Computed values

Crystal & Space group & Theory & Remark & Highest optical phonon frequency at Γ [cm^-1] \\
\hline
Mo2Si3C5 & Imm2 & PET-MAD-S 1.6 (machine-learned potential) & without LO-TO splitting & 771 \\
Au5Cu6Zn & Immm & GGA-PBEsol & without LO-TO splitting & 208 \\